DFT results

Within r2SCAN, chalcopyrite MgSnAs2 (110) in #122 (6.5 Å film) is found to have an electron affinity (EA) of 4.62 eV.
Within PBE, CuBS2 (110) in #122 (7.1 Å film) is found to have a γ_surf of 0.22 J/m2.
Within PBE, TiTaAl2 (110) in #47 (9.3 Å film) (remark: doubtful: it includes the strain energy of another functional's geometry) is found to have a γ_surf of 1.79 J/m2.
Ba2HfTaO6 in P4/mmm was studied in PBE, where its bulk modulus B0 equals 168 GPa.
InBi (001) in #129 (4.9 Å film) was studied in PBE (remark: doubtful: it includes the strain energy of another functional's geometry), where its γ_surf equals 0.16 J/m2.
Within SevenNet-0 (machine-learned potential), La2ScInO6 in P21/c is found to have a Voigt–Reuss–Hill shear modulus of 59.45 GPa and a VRH Young's modulus of 156.3 GPa.
SiGe in Iba2 was studied in PBE, where its V/N equals 20.0 Å³/atom.
Within PBEsol, Cd2HgSeTe2 in #156 (remark: without LO-TO splitting) is found to have a maximum zone-center phonon frequency (no LO-TO splitting) of 177 1/cm.
Within PBEsol, TaNbC2 in P4/mmm is found to have a D(E) averaged from about 0.2 eV below to about 0.2 eV above EF of 0.335 states/eV per atom and a ⟨vF⟩ of 8.660 10⁵ m/s.
The Va_Zr⁰ defect in ordered Hf0.6Zr0.4N in #12 (30-atom cell) was studied in revPBE, where its D(E) averaged from about 0.4 eV below to about 0.4 eV above EF equals 0.263 states/eV per atom.
Within PBE+D3, Sr2CuO3 (001) in #71 (6.4 Å film) (remark: doubtful) is found to have a D(E) averaged from about 0.2 eV below to about 0.2 eV above EF of 0.115 states/eV per atom.
A sheet of Bi2Te3 in #166 (2 layers) was studied in PBE+D3, where its VBM depth below vacuum equals 4.91 eV. Measurements on Bi2Te3 (R-3m) find an ionisation energy of 5.3 eV (photoemission threshold).
A sheet of BiIn2SbTe6 was studied in revTPSS (remark: doubtful), where its VBM depth below vacuum equals 5.28 eV.
The Sb_Si defect in cubic perovskite SrSiO3 (1 in 8) was studied in r2SCAN, where its lattice parameter a equals 3.733 Å, its ⟨d⟩ from the doped site to its 6 NNs equals 2.032 Å and its change in average atomic volume equals 5.896 %.
Within HSE06@PBE, a neutral Zr interstitial in HfZr3O8 in I-42m (24-atom cell) is found to have a calculated largest gap near EF of 3.483 eV and a calculated energy of the lowest unoccupied state relative to the highest occupied state of 1.158 eV.
A neutral B interstitial in Ni8CO in P4/mmm (40-atom cell, from the pure elements) was studied in PBEsol, where its formation energy E_f equals -0.50 eV.
ordered W0.75Mo0.25Si2 (010) in #71 (11.7 Å film) was studied in PBEsol, where its γ_surf equals 2.78 J/m2.
Within PBEsol, ordered ZnTe0.5Se0.5 in #115 is found to have a V/N of 25.8 Å³/atom.
The As_Te defect in 2H-WTe2 (1 in 16) was studied in rev-vdW-DF2, where its lattice parameter a equals 3.533 Å, its c-axis lattice parameter equals 13.85 Å, its ⟨d⟩ from the doped site to its 3 NNs equals 2.545 Å and its change in average atomic volume equals -2.035 %.
Within r2SCAN, a sheet of In3Al3Se4Te2 is found to have an average nearest-neighbour interatomic distance of 2.534 Å, a distance between the outermost atomic planes of 5.535 Å, a lattice parameter a of 3.992 Å, a b-axis length of 20.69 Å and an average distance from Al to its 4 nearest neighbors of 2.536 Å.
Within PBEsol, PbSnPCl in #160 is found to have a D(E) averaged from about 0.4 eV below to about 0.4 eV above EF of 0.099 states/eV per atom.
ordered CuIn0.5Ga0.5W2O8 in #5 was studied in r2SCAN, where its reciprocal of the direction-averaged inverse hole effective mass equals 2.266 m0 and its energy of mixing ΔE_mix (reference states: CuInW2O8 and CuGaW2O8, both in space group C2/c) equals 7.742 meV/atom.
MoSn3S8 in #166 was studied in LDA, where its D(E) averaged from about 0.4 eV below to about 0.4 eV above EF equals 0.451 states/eV per atom.
CuPt-ordered In0.5Ga0.5As was studied in PET-OMat-S (machine-learned potential), where its V/N equals 26.8 Å³/atom.
Within HSE06, tetragonal ZrO2 is found to have a calculated Eg^dir of 5.774 eV. When ZrO2 (tetragonal, P42/nmc) is measured, the smallest direct gap is 5.87 eV (film, nanostructure, 5 nm layers in Al2O3 nanolaminate, Al2O3 absorption subtracted, optical transmission and reflection).
Within LDA, IrNi2Cu (110) in #47 (6.4 Å film) is found to have a magnetic moment per atom of 0.20 μ_B/atom.
The Al_Sn defect (site 2 of 2) in ordered Sn0.75Ge0.25O2 in #65 (1 in 6) was studied in LDA (remark: doubtful: it includes the strain energy of another functional's geometry), where its energy of substitution equals -1.85 eV.
The Va_Re⁰ defect in WReO6 in #123 (32-atom cell) was studied in r2SCAN (remark: doubtful), where its D(E) averaged from about 0.4 eV below to about 0.4 eV above EF equals 0.439 states/eV per atom.
Within PBEsol, BaAlSiH (11-20) in #156 (4.3 Å film) is found to have a VBM depth below vacuum of 3.66 eV.
Within PBE, the Va_Zr⁰ defect in ordered Hf0.5Zr0.5O2 in #65 (24-atom cell) is found to have a calculated energy of the lowest unoccupied state relative to the highest occupied state of 0.000 eV.
The Si_Sb defect in AsSbSe3 in #62 (1 in 8) was studied in r2SCAN+rVV10, where its cell spin magnetic moment equals 1 Bohr magnetons and its maximum site-projected spin moment equals 0.207 Bohr magnetons.
The Va_C⁰ defect (next to 6 Ta) in HfTa2C3 in #164 (24-atom cell, from the pure elements) was studied in MACE-MPA-0 (machine-learned potential), where its formation energy E_f equals 0.82 eV.